First-principles data

Calculations on Zr₂N₂Se (space group #194) with r2SCAN+rVV10 yield a formation energy of -1.95 eV/atom.

With PBE-D4, we obtain for Ge in FER-type silica with 2 Ge a binding of CH3CN of 62.9 kJ/mol, a density of 2.02 g/cm³ and a largest sphere that passes of 3.9 Å.

With r2SCAN, of the electrons alone, we obtain for RaZnOTe (space group #63) a refractive index of 2.418 and a birefringence of 0.236.

Calculations on the (100) surface of A15 Mo3Al (space group Pm-3n) with DFT (r2SCAN) yield a surface energy of 2.96 J/m2.

With DFT (r2SCAN), we obtain for interstitial H in Ca3Ni8Rh (space group R-3m) a binding energy of one added H atom of 0.40 eV, a volume that one added H atom takes up of 3.0 Å³ and a change of the cell's net moment with one H atom added of -0.35 μB.

Calculations on Cu: the Cu(100) surface with 1 Cu, 1 O and 1 H added, structure fe292b with PBEsol yield an energy from the start of -0.97 eV.

With DFT (r2SCAN), we obtain for the (001) surface of CsW2As2 (space group I4/mmm) a work function of 1.15 eV.

Calculations on the (001) surface of Ra2PdAu (space group P21/m) with DFT (r2SCAN) yield a surface energy of 0.27 J/m2.

With DFT (r2SCAN), we obtain for Gd₅Pt₃ (space group #193) a volume of 24.9 Å³/atom.

With DFT (r2SCAN), we obtain for delafossite YbAgO₂ an elongation of the equilibrium shape of 1.4, a flatness of the equilibrium shape of 1, a share of the equilibrium shape on its main form of face of 78 %, a mean surface energy of the equilibrium shape of 0.87 J/m², a formation energy of a 5 nm particle of -2.119 eV per atom and a sphericity of the equilibrium shape of 0.85.

With DFT (r2SCAN), we obtain for BaBiO₂I (space group #63) a formation energy of -2.02 eV/atom.

Calculations on magnesium-doped GaAs with a dopant concentration of 10^18.3 cm⁻³, annealed at 475 °C after growth at 475 °C, an anion share of 0 and a hydrogen partial pressure of 10^−1 bar with r2SCAN yield a log10 of the holes per cm³ of 18.30, an acceptor level of 0.0208 eV, a log10 of the compensating charge per cm³ of 12.9 and a supersaturation of 0.137 eV.

With DD-r2SCANH with spin-orbit coupling, we obtain for Ba₂CuO₂Br (space group #166) an excess of the least direct gap over the band gap by DD-r2SCANH of 0.00 eV.

Calculations on Ba₂BiSbO₆ (space group #148) with DFT (r2SCAN) yield a formation energy of -2.24 eV/atom.

With PBEsol energies in the five-frequency model, we obtain for antimony in silver at −1.4 GPa and 415 °C (remark: positive pressure is hydrostatic tension) an activation energy of the solute's diffusion of 1.71 eV.

Calculations on CuBe2AlTe4 (space group I-42m) with r2SCAN+rVV10 yield a formation energy of -0.41 eV/atom.

With PET-MAD, on a structure that it relaxed and DFT didn't, we obtain for the (112) surface of Pd6AuBi (space group P4/mmm) an adsorption energy of O by a learned potential, which relaxed the structure of 1.52 eV, an adsorption energy of OH by a learned potential, which relaxed the structure of 0.50 eV and an adsorption energy of O less that of OH by a learned potential, which relaxed the structure of 1.02 eV.

With the study of a defect in HSE06 (on r2SCAN+rVV10's structures), we obtain for O on F's site in LiPb2F5 (space group Cmc21) a defect's donor level by HSE06, below the conduction-band bottom of 4.07 eV, a defect's acceptor level by HSE06, above the valence-band top of 1.71 eV and a defect's deepest level by HSE06, from the nearer band edge of 1.71 eV.

With r2SCAN+rVV10, we obtain for Cs2SnBr6 (space group P63mc) a net magnetic moment of 0.00 μB/atom.

With optB86b-vdW, we obtain for KLiO (space group #64) a density of 2.35 g/cm³ and an energy above competing phases of 5 meV/atom.

Calculations on MoS2: monolayer MoS2 with 1 C and 1 H added, and 3 S removed, structure 37f6b7 with PBEsol yield an energy from the start of 1.02 eV.

With r2SCAN+rVV10, we obtain for Ca₂Th₅Si₁₂ (space group #191) a volume of 21.9 Å³/atom.

Calculations on a 200 nm Ga₂₁In₁₅N₃₆ layer (doping level 4E16/cm³) containing Ca impurities with HSE06 with charge correction, band edges from PBE+U shifted to HSE06 yield a level above the valence edge of 0.4775 eV.

With HSE06 defect energies in mass action, we obtain for aluminum-doped 4H-SiC with a doping concentration of 10^18.8 cm⁻³, grown at 1700 °C, an anion share of 1 and a hydrogen pressure of 10^−1 bar (remark: hydrogen from H2 or its compound with the anion, whichever gives it the lower chemical potential) a log10 of the holes per cm³ of 17.65, a log10 of the compensating charge per cm³ of 13.94 and a supersaturation of -0.618 eV.